Simulation summary

Task: estimate the optB88-vdW result for Y2FeNi (P4/mmm).
Answer: calculated energy gap 0.00 eV

Task: estimate the HSE06 result for Hf1 Mo1 Se2 Te2 (#187).
Answer: D(E) averaged from about 0.2 eV below to about 0.2 eV above EF 0.237 states/eV per atom

Task: estimate the HSEsol result for C3 Si2 Ta1 (#156) (+2% strain applied along the [0001] axis).
Answer: D(E) averaged from about 0.2 eV below to about 0.2 eV above EF 0.282 states/eV per atom, total energy per atom referenced to zero strain 6.041 meV per atom and uniaxial normal stress (compression negative) 8.353 GPa

Q: What does PET-MAD-S 1.6+D3(BJ) (machine-learned potential) give for Cd1 Hg1 Mg1 Te3 (#8)?
A: The volume per atom is 34.1 Å3/atom.

Q: What does LDA give for Ir1 Ti1 (#65) (remark: doubtful: it includes the strain energy of another functional's geometry)?
A: The formation energy per atom is -0.88 eV per atom.

Task: estimate the rVV10 result for Bi3S3O2 (I4/mmm) (+2.4% biaxial strain in the (001) plane, other dimensions held) (remark: without LO-TO splitting).
Answer: highest-frequency Γ mode without LO–TO splitting 473 1/cm

Task: estimate the vdW-DF-C09 result for CdZn2Se3 (Imm2) (at 2 GPa).
Answer: calculated energy gap 1.10 eV

Q: What does PBEsol give for LiNbO3-type TiFeO₃?
A: The magnetic moment is 0.00 μ_B/atom.